Calculated properties

We ran r2SCAN+rVV10 on P21/c MoO2(010) on Cmcm LaRh(010) and found that its work of separation is 1.84 J/m², its shortest distance across is 2.13 Å and its contact potential is 1.99 eV. When Pbcn MgNb$_2$O$_6$(100) with a P$\bar{3}$m1 Sc$_2$C(0001) overlayer is calculated with r2SCAN+rVV10 (remark: this method failed a lab check: work of separation), the work of separation is 3.93 J/m².